First-principles data

AlAs, pair made of an Al-site vacancy and H in an interstitial position, charge 0, C3v symmetry by HSE06 at r²SCAN's lattice (remark: the ground state's spin is unsure) -> H–As bond length at the defect (64-site supercell, single k-point) 1.513 Å
β-Si<sub>3</sub>N<sub>4</sub>, pair made of P incorporated on the Si sublattice and P incorporated on the Si sublattice, net spin 1 μB at charge +1 and 0 μB at charge 0, in a metastable form at charge +1 by DD-r²SCAN + one-dimensional multiphonon theory with HSE06 coupling (remark: it has rearranged away from the named sites; one charge is never the lowest (negative U); from an extrapolated curve; such values missed their lab check badly, and real capture can be far faster) -> σ<sub>p</sub> (direct multiphonon, 300 K, q = 0) 3.5e-18 cm²
tetragonal IrO<sub>2</sub> in No. 136, rutile-type structure, in tension along [110], other stresses relaxed by r²SCAN -> transverse strain along [001] at 1% tensile strain -0.3 %, transverse strain along [001] at 2.5% tensile strain -0.8 %, transverse strain along [001] at 5% tensile strain -1.5 %, transverse strain along [001] at 7.5% tensile strain -2.1 %, transverse strain along [001] at 10% tensile strain -2.6 %, transverse strain along [001] at 12.5% tensile strain -3.1 %
cubic NiSi<sub>2</sub> in No. 225, vacancy-mediated Ca diffusion, on Si's site, paired with a vacancy of Si, rich limits set by the pure elements or spontaneous vacancies, ignoring other compounds by PBEsol on r²SCAN geometries (remark: the same calculation in r2SCAN missed its lab check; diffusion in real samples may be far faster) -> activation energy for diffusion including vacancy formation in the nickel-rich limit 0.75 eV, activation energy for diffusion including vacancy formation in the silicon-rich limit 1.43 eV
a-InGaO (In:Ga = 1:1), O atom (bonded to 2 In and 2 Ga; 3.06 Å from the defect) at an O vacancy with one H 3.3 Å away (charge -1; as H on metal; the missing O was bonded to 1 In and 2 Ga; the metals nearest to the vacant site are In at 1.5 Å, Ga at 1.7 Å, Ga at 2.7 Å, Ga at 3.5 Å and In at 3.7 Å) by LAK on r²SCAN geometries (remark: such values missed their lab check; a learned potential made the glass; metals trap two of the electrons, and in HSE06 such forms are almost never as stable as charge +1) -> ¹⁷O QCC (C_Q) -2.54 MHz
Mo(110) with half a monolayer of O adsorbed at three-fold hollows in a (2×1) pattern, W atom (in Cl4W; bonded to 4 Cl, and to 2 O of the surface) of reacted WCl5 (split into Cl4W (on Mo and O) and Cl (on Mo)), coverage 0.89 per nm² by r²SCAN ΔSCF on r²SCAN+rVV10 geometries (remark: its lab check passed, but had no case like this; its calibration, in a metal, may not carry over; other products may be lower; about the mean of a spin-split line; may include a change of magnetic state; less sure for a transition metal in a compound) -> W 4f7/2 core-level binding energy relative to E<sub>F</sub> (calibrated against one experimental peak) 32.74 eV
Ru(C6H6)(chd) adsorbed on Ru(10-15) precovered with 5.9 O per nm², 1.69 nm² cell, chd: 1,3-cyclohexadiene by rev-vdW-DF2 (remark: the layer rearranges into a higher form than its reference, and a lower one may exist; an adsorbate's ring lies on the surface, and has nearly left its metal; the search may have missed a lower arrangement of the layer) -> shortest ruthenium-ruthenium bond from adsorbate to surface 2.67 Å, smallest bond length between C of the adsorbate and Ru of the surface 2.17 Å, longest intra-adsorbate Ru-C bond length 2.31 Å, maximum C-C bond length within the adsorbate 1.54 Å
cubic SiC in No. 216, N_Si at the C core of the 90° Shockley partial dislocation, Burgers vector 1/6⟨112⟩, line along ⟨110⟩, glide plane (111), core structure: glide set, with the double-period reconstruction, one defect per 12.3 Å of line by HSE06 on r²SCAN geometries (remark: the same calculation in r2SCAN missed its lab check in Si) -> binding energy to the dislocation in charge state +1 (positive = attractive) 3.16 eV, binding energy to the dislocation in charge state 0 (positive = attractive) 3.48 eV
α-cristobalite SiO<sub>2</sub>(101) surface with 4.9 single silanol groups per nm², C atom (in C12H14Y; bonded to H, 2 C and Y; one of 8 alike) of the adsorbed product of the step O-H* + Y(MeCp)3 → O-Y(MeCp)2* + MeCpH, coverage 0.61 per nm² by r²SCAN+rVV10 (remark: the product may have lower forms) -> length of the C–H bond 1.08 Å, min. C-C bond distance 1.41 Å, maximum C–C bond length 1.42 Å, length of the C–Y bond 2.65 Å, height above the topmost non-hydrogen atom of the adsorbate-free surface 2.4 Å
gaseous In(SH), name: (sulfanyl)indium by binary-encounter-Bethe (BEB) theory on G0W0 levels//ωB97X-D3(BJ) (remark: not checked against measurements) -> electron-impact TICS at 70 eV 9.35 Å², electron-impact TICS at 100 eV 8.79 Å², electron-impact TICS at 200 eV 6.81 Å², electron-impact TICS at 500 eV 4.02 Å², electron-impact TICS at 1000 eV 2.46 Å²
product complex of the vapor-phase ligand redistribution IrCl3 + AlI3 → IrCl2I + AlClI2, S = 1 by PW6B95-D3(BJ)//ωB97X-D3(BJ) (remark: not checked against measurements; strong spin-orbit coupling is left out) -> H − H(separated reactants) at 298 K -253.6 kJ/mol
gas-phase dissociative attachment (e + AsH<sub>2</sub>(NiPr<sub>2</sub>) → NiPr<sub>2</sub> + AsH<sub>2</sub>⁻) by ωB97M-V//ωB97X-D3(BJ) (remark: not checked against measurements) -> thermodynamic energy threshold E<sub>thr</sub> at 0 K 0.97 eV